Formula & Theory & Remark & r$_{void}$,max (void center to nearest nucleus) [Å] \\
\hline
Zr (hcp) bicrystal with a (11$\bar{2}$5) symmetric tilt boundary, rotation axis [1$\bar{1}$00] & r2SCAN & r2SCAN puts another bulk phase lower; may depend on the cell's size; the boundary is a wide layer & 2.31 \\